DFT results

At the DFT (PBEsol) level, AuGa2AlAs4 in I-42m shows a ΔE$_f$ of -0.1 eV atom⁻¹.

According to DFT (PBEsol), AlBNP in P3m1 (-0.75% biaxial strain in the (0001) plane) has a calculated E$_g$^dir of 1.265 eV.

At the DFT (r2SCAN) level, Ba1 N1 O2 Ta1 in P4mm shows a mean atomic volume of 14 Å^3/atom.

According to DFT (LDA), Cr1 Mo1 in Fd$\bar{3}$m (lattice parameters set to VMo values) has a net spin moment of 0.0 μ_B/atom.

At the BEEF-vdW level, ordered GaTe$_{0.5}$Se$_{0.5}$ in R$\bar{3}$m (applied [11$\bar{2}$0]–[1$\bar{1}$00] shear of +1.5%) shows an electronic density of states near the Fermi level (within about 0.2 eV) of 0.477 states/eV per atom, an avg. Fermi velocity v$_F$ of 8.120 10⁵ m/s, an elastic strain energy of 0.408 meV/atom and a τ of 0.321 GPa.

According to DFT (r2SCAN), ordered In$_{0.4}$Ga$_{0.6}$P$_{0.6}$As$_{0.4}$ in R3m (+1.5% (11$\bar{2}$0) biaxial strain, out-of-plane dimension fixed) has a calculated band gap of 0.3 eV.

According to optB88-vdW+U, SrFeCoP2 in I-4m2 has a mean atomic volume of 17 Å^3/atom.

At the hybrid DFT (HSE06) level, Al1 Hg3 La1 in I4mm shows a calculated band gap of 0.0 eV.